r2SCAN+U gives CrSnSbO6 in P42nm a magnetic moment per atom of 0.00 μB/atom.

HSEsol predicts that La4O4Se3 in Amm2 has a magnetic moment per atom of 0.00 μB/atom.

DFT (r2SCAN) gives MgCoGe2O6 in C2/c a magnetic moment per atom of 0.00 μB/atom.

hybrid DFT (HSE06) predicts that M-yttrium orthotantalate in C2/c has a magnetic moment per atom of 0.00 μB/atom.

DFT (r2SCAN) predicts that La2MgIrO6 in P21/c (remark: the magnetic order is undecided) has a magnetic moment per atom of 0.10 μB/atom.

r2SCAN+rVV10 predicts that strontium yttrium tantalate in P21/c has a magnetic moment per atom of 0.00 μB/atom.

r2SCAN+rVV10 gives BaSrZnP2 in Cmc21 a magnetic moment per atom of 0.00 μB/atom.

DFT (r2SCAN) predicts that ErTiSi in P4/nmm (remark: 4f moments left out) has a magnetic moment per atom of 0.16 μB/atom.